trigonal AlAgCaF₆ [P3̄1c, no. 163]; DFT (r2SCAN); field gradient Vzz (Ag) 2.35 ×10²¹ V/m²; field gradient's asymmetry (Ag) 0.00; field gradient Vzz (Ca) 3.66 ×10²¹ V/m²; field gradient's asymmetry (Ca) 0.00; quadrupole coupling size (Ca) 3.61 MHz; highest NQR line (Ca) 0.774 MHz
monoclinic W₂CuYbO₈ [P2/c, no. 13]; DFT (r2SCAN); absorption of a small sphere in water (400 to 700 nm) 5.3 μm²/μm³; absorption of a small sphere in water (700 to 1350 nm) 0.61 μm²/μm³
tetragonal Al₄GaPt₃Y₂ [P4̄m2, no. 115]; DFT (r2SCAN); theoretical band gap with spin-orbit coupling 0.00 eV
tetragonal PdRuNb₆ [I4/mmm, no. 139]; DFT (r2SCAN); electrons per atom (filled shells, Nb 4d) 4.2; band centre from the Fermi level (filled shells, Nb 4d) -2.21 eV; electrons per atom (filled shells, Ru 4d) 7.3; band centre from the Fermi level (filled shells, Ru 4d) -2.82 eV; electrons per atom (filled shells, Pd 4d) 9.1; band centre from the Fermi level (filled shells, Pd 4d) -4.15 eV
orthorhombic HgCaBaSb₂ [Cmc2₁, no. 36]; r²SCAN+rVV10; nearest neighbours (Hg–Sb) 2.86 Å; nearest neighbours (Ca–Sb) 3.16 Å; nearest neighbours (Ba–Sb) 3.47 Å
Fe3Sb(PO4)6 [R3]; r²SCAN+U; magnetisation 0.23 T; spin polarisation at Fermi level -100 %
CsGaGeSe3 [Cmcm]; r²SCAN+rVV10; field gradient Vzz (Cs) 6.78 ×10²¹ V/m²; field gradient's asymmetry (Cs) 0.31; quadrupole coupling size (Cs) 0.563 MHz; highest NQR line (Cs) 0.119 MHz; field gradient Vzz (Ga) -6.81 ×10²¹ V/m²; field gradient's asymmetry (Ga) 0.32
monoclinic Al₄Zn₂Sr₃ [C2/m, no. 12]; DFT (r2SCAN); elastic constant (C46) -5.6 GPa
trigonal OsNpNaO₆ [P3̄1c, no. 163]; r²SCAN shifted to the HSE06 gap; theoretical onset above band gap 0.21 eV; onset of direct absorption at 10 per μm 2.48 eV; direct absorption at 589 nm 1.2 per μm; efficiency of an ideal solar cell 0.5 μm thick by direct absorption 15.9 %
tetragonal Cu₃RhLa₂Ge₄ [P4̄m2, no. 115]; DFT (r2SCAN); plasma frequency 4.04 eV; rms Fermi velocity 4.61 ×10⁵ m/s; resistivity times mean free path 15.0 ×10⁻¹⁶ Ω m²; lowest plasma frequency 3.33 eV; highest plasma frequency 4.36 eV; resistivity times mean free path along best axis 13.0 ×10⁻¹⁶ Ω m²
hexagonal InZnNd [P6₃/mmc, no. 194]; DFT (r2SCAN); interband ε2 (0.5 eV) 89; interband ε2 (0.75 eV) 22; interband ε2 (1 eV) 20; interband ε2 (1.25 eV) 26; interband ε2 (1.5 eV) 19; interband ε2 (2 eV) 12
cubic Ba₄P₂S [Fd3̄m, no. 227]; hybrid DFT (HSE06); theoretical band gap 1.76 eV
orthorhombic In₅CuIrLa [Imm2, no. 44]; DFT (r2SCAN); volume 22.5 Å³ per atom
triclinic Co₄TeO₈ [P1̄, no. 2]; r²SCAN+U; electrons per atom (filled shells, Co 3d) 7.1; band centre from the valence band top (filled shells, Co 3d) -3.06 eV; electrons per atom (filled shells, Te 5s) 0.7; band centre from the valence band top (filled shells, Te 5s) -10.18 eV; electrons per atom (filled shells, Te 5p) 1.2; band centre from the valence band top (filled shells, Te 5p) -6.34 eV
C4H14N2O16Se6Zn2 [P-1]; hybrid DFT (HSE06); theoretical least direct gap 5.21 eV; theoretical band gap with spin-orbit coupling 5.21 eV
trigonal TlRbSe [P3m1, no. 156]; r²SCAN+rVV10; mean Bader basin volume (Rb) 30.2 Å³; mean Bader basin volume (Tl) 38.3 Å³; mean Bader basin volume (Se) 39.9 Å³
orthorhombic Bi₂Rh₃As [Cmc2₁, no. 36]; DFT (r2SCAN); states at the Fermi level 0.51 per eV per atom
monoclinic ZrScCa₂As₄ [P2/m, no. 10]; DFT (r2SCAN); mean Bader basin volume (Ca) 13.8 Å³; mean Bader basin volume (Sc) 11.3 Å³; mean Bader basin volume (Zr) 14.5 Å³; mean Bader basin volume (As) 33.1 Å³
orthorhombic La₂SbS₅Br [Pnma, no. 62]; DFT (r2SCAN); r2SCAN gap without the coupling 1.73 eV
monoclinic UCr₂K₂Se₆ [C2/m, no. 12]; r²SCAN+rVV10; effective density of valence states at 300 K 3.3e+20 per cm³; distance to the next valence band of its spin 0.00 eV; distance to the valence top of the other spin 0.79 eV
monoclinic PtPd₂Ni [C2/m, no. 12]; DFT (r2SCAN); site moments (Ni) 1.14 μB; site moments (Pd) 0.33 μB; site moments (Pt) 0.34 μB
monoclinic LaSb₃ [C2/m, no. 12]; r²SCAN+rVV10; formation energy -0.72 eV per atom
C16H10CdN6S2 [P-1]; r²SCAN+rVV10; nearest neighbours (C–H) 1.08 Å; nearest neighbours (C–N) 1.17 Å; nearest neighbours (N–N) 1.33 Å; nearest neighbours (C–C) 1.38 Å; nearest neighbours (C–S) 1.64 Å; nearest neighbours (Cd–N) 2.29 Å
tetragonal Ti₂Bi₂Sr₂OF₂ [I4/mmm, no. 139]; DFT (r2SCAN); field gradient Vzz (O) -2.10 ×10²¹ V/m²; field gradient's asymmetry (O) 0.38; quadrupole coupling size (O) 1.30 MHz; highest NQR line (O) 0.379 MHz; field gradient Vzz (F) 0.54 ×10²¹ V/m²; field gradient's asymmetry (F) 0.18